First-principles data

* Pt5Au (space group Cmmm): r²SCAN volume 15.7 Å³/atom
* Ag2HgSnSe4 (space group Pmn21), +2% [001] uniaxial strain, lateral dimensions fixed: HSE calculated smallest direct gap 0.441 eV
* PrSCl (space group P4/nmm), sheared by +3.6% between the [110] and [001] axes: GGA-PBEsol (remark: doubtful) energy relative to the unstrained cell 2.910 meV/atom
* Zn4HfGeO8 (space group C2/m): GGA-PBEsol energy of formation -1.96 eV/atom
* BaMgZnGa2 (space group F222): vdW-DF-cx density of states within about 0.4 eV of the Fermi level 0.451 states/eV per atom
* K5PdAgO2 (space group P4/mmm), +1% [001] uniaxial strain: GAM volume 31.4 Å³/atom
* Cs4Ca2Cl4IBr3 (space group Amm2), -1% [010] uniaxial strain: r²SCAN (remark: doubtful) hole mass (harmonic mean over directions) 2.079 m_e
* AgAuSn (space group F-43m): r²SCAN elastic constant C44 9.45 GPa, Poisson's ratio (Hill average) 0.460, longitudinal speed of sound in a polycrystal 2.980 km/s, transverse speed of sound in a polycrystal 0.812 km/s, elastic Debye temperature 97.90 K